DFT results

TiHf5NiPt (Pmm2)
functional: DFT-PBEsol
cell volume per atom: 18.1 Å3/atom

C10H12As2O4 (P-1)
functional: rVV10
CBM effective mass: 1.95 m₀

cadmium mercury zinc selenide (Cd2Hg3ZnSe6) (Cm), at 4 GPa
functional: DFT-HSE06
a-axis length: 15.61 angstrom
unit cell dimension b: 4.199 angstrom
c: 10.05 angstrom
volumetric mass density: 7.145 g/cm^3
average nearest-neighbor distance: 2.548 angstrom
average distance from the Se site to its 4 nearest neighbors: 2.583 angstrom

hexaiodobenzene (C6I6)
functional: B3PW91
theoretical band gap: 2.48 eV

Ni-Au-Cu-Bi compound Ni5AuCu4Bi2 (Cm)
functional: DFT-r2SCAN
theoretical band gap: 0.00 eV

zirconium titanium selenide (ZrTi4Se10) (P-3m1), at 1 GPa
functional: r2SCAN+D3(BJ)
a-axis length: 3.573 angstrom
c: 29.66 angstrom
volumetric mass density: 5.432 g/cm^3
average nearest-neighbor distance: 2.569 angstrom
minimum first-shell coordination distance d_min of Zr: 2.646 angstrom
maximum first-shell bond length around zirconium: 2.646 angstrom

CuGa2Te4 (Fmm2)
functional: r2SCAN+rVV10
cell volume per atom: 28.7 Å3/atom

U-Rh-Sn compound URhSn (P-62m)
functional: DFT-PBEsol
a-axis length: 7.213 angstrom
c: 4.038 angstrom
volumetric mass density: 12.59 g/cm^3
average nearest-neighbor distance: 2.803 angstrom
measured: a = 7.365, c = 3.993 Å (Fe2P type, X-ray diffraction)

MnP-type MoAs, -0.75% uniaxial strain along [010]
functional: DFT-r2SCAN
maximum first-shell bond length around arsenic: 2.974 angstrom
⟨ε⊥⟩: 0.200 %

Cd-Gd compound Cd2Gd (Fd-3m), on the lattice of Mg2Gd
functional: DFT-PBEsol
magnetization M: 2.48 μB per atom

CuFeBi (P4/nmm), +1.6% uniaxial strain along [001], other dimensions held
functional: HISS
theoretical band gap: 0.00 eV

CoPt2Ni8 (C2/m)
functional: vdW-DF-cx
magnetization M: 0.66 μB per atom